Calculated properties

formula & space group & system & theory & remark & highest zone-center phonon [cm-1] \\
\hline
ordered CuIn0.5Ga0.5S2 & I-4 & - & MACE-MPA-0 (machine-learned potential) & without LO-TO splitting & 322 \\
Ba2Mn3As2O2 & I-4m2 & - & MACE-MPA-0 (machine-learned potential) & without LO-TO splitting & 355 \\
Sb2S3 & P2_1/c & under biaxial strain of +1.6% in the (010) plane, other dimensions fixed & rVV10 & without LO-TO splitting & 318 \\
PdPtAuCu2 & Cm & at p = 2.5 GPa & DFT (PBEsol) & without LO-TO splitting & 219 \\